DFT results

r²SCAN+rVV10 predicts that Sb4Te2Se in R-3m has an imaginary dielectric function ε_2 (interband only) at 3 eV of 22 and an imaginary dielectric function ε_2 (interband only) at 5 eV of 3.6.
r²SCAN predicts that Au4Ca2GeZn3 in P-4m2, #115 has an imaginary dielectric function ε_2 (interband only) at 0.5 eV of 91, an imaginary dielectric function ε_2 (interband only) at 0.75 eV of 55, an imaginary dielectric function ε_2 (interband only) at 1 eV of 51, an imaginary dielectric function ε_2 (interband only) at 1.25 eV of 41, an imaginary dielectric function ε_2 (interband only) at 1.5 eV of 35 and an imaginary dielectric function ε_2 (interband only) at 2 eV of 17.
r²SCAN predicts that Ga2LaRu3 in P6/mmm, #191 has an imaginary dielectric function ε_2 (interband only) at 0.5 eV of 57, an imaginary dielectric function ε_2 (interband only) at 0.75 eV of 72, an imaginary dielectric function ε_2 (interband only) at 1 eV of 53, an imaginary dielectric function ε_2 (interband only) at 1.25 eV of 34, an imaginary dielectric function ε_2 (interband only) at 1.5 eV of 17 and an imaginary dielectric function ε_2 (interband only) at 2 eV of 15.
r²SCAN gives CO5Sc6 in C2/m, #12 an imaginary dielectric function ε_2 (interband only) at 3 eV of 0.93 and an imaginary dielectric function ε_2 (interband only) at 5 eV of 1.4.
r²SCAN gives LiCo5Al6 in Cmmm an imaginary dielectric function ε_2 (interband only) at 0.5 eV of 43, an imaginary dielectric function ε_2 (interband only) at 0.75 eV of 26, an imaginary dielectric function ε_2 (interband only) at 1 eV of 24, an imaginary dielectric function ε_2 (interband only) at 1.25 eV of 22, an imaginary dielectric function ε_2 (interband only) at 1.5 eV of 19 and an imaginary dielectric function ε_2 (interband only) at 2 eV of 13.
r²SCAN gives PbRh6U in P4/mmm, #123 an imaginary dielectric function ε_2 (interband only) at 3 eV of 23 and an imaginary dielectric function ε_2 (interband only) at 5 eV of 9.4.
r²SCAN predicts that Li2Sr3Tl in P-3m1, #164 has an imaginary dielectric function ε_2 (interband only) at 0.5 eV of 73, an imaginary dielectric function ε_2 (interband only) at 0.75 eV of 35, an imaginary dielectric function ε_2 (interband only) at 1 eV of 18, an imaginary dielectric function ε_2 (interband only) at 1.25 eV of 12, an imaginary dielectric function ε_2 (interband only) at 1.5 eV of 10 and an imaginary dielectric function ε_2 (interband only) at 2 eV of 9.7.
r²SCAN predicts that Ca5Sn2 in Cccm, #66 has an imaginary dielectric function ε_2 (interband only) at 3 eV of 11 and an imaginary dielectric function ε_2 (interband only) at 5 eV of 4.3.